* MgYCu2 [Fm-3m]: PBEsol K_0 78 GPa